## C at the coincidence interface of Mo(110) with O-terminated α-quartz SiO2(0001), one solute atom per 1.19 nm², matched at 17:6 surface cells, rotated by 4.7°, SiO2 strained by -0.9% and -4.3%
RPBE results
remark: not checked against measurements; an idealized interface, with no sites tried inside the SiO2; the partner has distorted
E_seg at the most stable segregation site, relative to an interstitial site in bulk Mo (negative if bound): -1.51 eV

## oxygen at the coincidence-lattice interface of molybdenum (110) with the nitrogen-terminated (0001) face of WC-type TaN, A = 1.05 nm² per solute, coincidence lattice of 15:14 surface meshes, azimuthal rotation 0.4°, TaN strained by 1.4% and -0.7%
r²SCAN results
remark: not checked against measurements; an idealized interface, with no sites tried inside the TaN
E_seg at the most stable segregation site, relative to an interstitial site in bulk Mo (negative if bound): -2.38 eV

## C at the Σ3 (112)[1-10] symmetric tilt grain boundary in bcc Mo, one solute atom per 0.73 nm²
r²SCAN results
remark: this method missed its lab check
E_seg at the most stable segregation site, relative to an interstitial site in bulk Mo (negative if bound): -1.34 eV

## H at the coincidence interface of Mo(110) with β-Si3N4(0001), most stable interstitial site, one solute atom per 1.05 nm², matched at 15:2 surface cells, rotated by 19.5°, Si3N4 strained by 3.6% and 1.5%
r²SCAN results
remark: not checked against measurements; an idealized interface, with no sites tried inside the Si3N4
energy of the segregated solute minus that of the solute on an interstitial site in bulk Mo: -1.09 eV